1. UCr2Ag2Se6 in C2/m: HSE06 calculated band gap 0.86 eV
2. Pt9Mg2Y in P4/mmm: r2SCAN bulk elastic modulus 197 GPa
3. Ir2Ni in Pnma: r2SCAN net magnetization 0.38 μB/atom
4. LaMg2Zn in F-43m: r2SCAN La 5d orbital occupancy per atom 3.5, DOS-weighted average of E − EF over occupied La 5d states -1.74 eV, La 4f orbital occupancy per atom 0.1, DOS-weighted average of E − EF over occupied La 4f states -0.85 eV, Zn 3d orbital occupancy per atom 10, DOS-weighted average of E − EF over occupied Zn 3d states -7.25 eV
5. MnCoMgO4 in P2/m: r2SCAN+U energy separation to the next valence band of the same spin 0.00 eV
6. BiIr2Ti2Sb in Pm, 121Sb Mössbauer effect: r2SCAN average isomer shift relative to InSb 2.94 mm/s
7. Ga3Rh2La in Cmcm: r2SCAN ρλ figure of merit along the worst transport axis 18.0 ×10⁻¹⁶ Ω m²
8. BaCu2Te2O6Cl2 in P21: r2SCAN+U formation energy -1.49 eV atom⁻¹
9. NaClF6 in C2/m: r2SCAN shifted to the HSE06 gap direct optical absorption onset E_onset at 1 μm⁻¹ 4.68 eV, calculated E_onset − Eg 0.09 eV, direct optical absorption onset E_onset at 10 μm⁻¹ 4.70 eV, α at 589 nm (direct transitions only) 0.00 per μm, ideal solar cell efficiency for a 0.5 μm thick absorber with direct absorption only 0.0 %
10. Ag2BaGeSe2S2 in C2: r2SCAN+rVV10 energy above hull (E_hull) 4 meV atom⁻¹, energy of cohesion 3.91 eV atom⁻¹, ρ 5.42 g/cc
11. C4H16Cl2N2O10 in P21/c: r2SCAN+rVV10 Cl NQCC (absolute value) 0.896 MHz, highest Cl NQR frequency 0.469 MHz
12. BiGa3 in P4mm: r2SCAN N(EF) 0.40 per eV per atom
13. NiCoSb in P4/nmm: HSE06 calculated band gap 0.00 eV
14. WPaRbO6 in Imma: r2SCAN energy offset between the first and second valence bands 0.06 eV
15. K6Po2Se in Immm: r2SCAN+rVV10 conduction-band density-of-states effective mass 0.28 m0, conduction band effective density of states Nc at room temperature 3.8e+18 per cm³, energy separation between the two lowest conduction bands 1.30 eV, effective mass of holes 7.5 m0, density of states effective mass of holes 13 m0, hole effective density of states (Nv) at room temperature 1.2e+21 per cm³
16. C5H8NO8PSr2 in P-1: r2SCAN+rVV10 electron effective mass me* at 23° to [111] 2.1 m0, electron effective mass me* at 18° to [1−10] 6.4 m0, electron effective mass me* at 3° to [01−1] 9.8 m0